With DFT (r2SCAN), we obtain for MnFeNi [P3m1] an electronic density of states near the Fermi level (within about 0.4 eV) of 1.303 states/eV per atom. Calculations on Ga on the Cd site (Ga$_{Cd}$) (7-fold site) in BaCaCd$_4$Sb$_4$ [P2/m] (x_Ga = 12.5%) with DFT-PBE yield an electronic density of states near the Fermi level (within about 0.4 eV) of 0.151 states/eV per atom. Calculations on Re on the Nb site (Re$_{Nb}$) (site 2 of 3) in WNb$_3$ [Pmmm] (-0.8% equibiaxial strain in (100) ∥ cubic {110}, replacing 1 in every 24) with DFT-PBEsol yield an electronic density of states near the Fermi level (within about 0.4 eV) of 0.892 states/eV per atom. With DFT-PBEsol, we obtain for a neutral vacancy on the Ni sublattice (V$_{Ni}$) (site 1 of 2) in CoNi$_3$Si$_8$ [Pmmm] (24-atom host supercell) an electronic density of states near the Fermi level (within about 0.4 eV) of 0.262 states/eV per atom. Calculations on GePbCSn [R3m] with DFT (LDA) yield an electronic density of states near the Fermi level (within about 0.4 eV) of 0.231 states/eV per atom. Calculations on Ag$_5$Pb$_2$O$_6$ [P$\bar{3}$1m] with DFT (LDA) yield an electronic density of states near the Fermi level (within about 0.4 eV) of 0.113 states/eV per atom. Calculations on Pd$_2$Si (palladium silicide) [P31m] with r2SCAN+rVV10 yield an electronic density of states near the Fermi level (within about 0.4 eV) of 0.193 states/eV per atom. Calculations on a neutral vacancy on the Se sublattice (V$_{Se}$) (next to 2 Mo and 1 W) in NbW$_2$MoSe$_8$ [Pmm2] (24-atom host supercell) with rev-vdW-DF2 yield an electronic density of states near the Fermi level (within about 0.4 eV) of 0.353 states/eV per atom.